DFT results

- CsGaO$_{4}$Sr$_{2}$ [Cmcm]: r2SCAN shifted to the HSE06 gap refractive index at 589 nm for light polarized along a 1.85, index of refraction for b-polarized light (589 nm) 1.83, refractive index n in the crystallographic c direction at λ = 589 nm 1.84
- AgCo$_{2}$F$_{12}$ [P$\bar{1}$]: r2SCAN+U+rVV10 shifted to the HSE06 gap refractive index at 589 nm nearly normal to the bc plane 4.27, refractive index at 589 nm in a direction 26° from the b axis 2.72, index of refraction at 589 nm for light polarized 12° from the c-axis 3.03
- Br$_{6}$Li$_{2}$Nb [R$\bar{3}$]: r2SCAN+rVV10 shifted to the HSE06 gap ordinary refractive index at 589 nm 2.00, refractive index n in the crystallographic c direction at λ = 589 nm 2.05
- Br$_{7}$InMg$_{2}$Rb$_{2}$ [I4/mmm]: r2SCAN+rVV10 shifted to the HSE06 gap ordinary refractive index at 589 nm 1.91, refractive index n in the crystallographic c direction at λ = 589 nm 1.90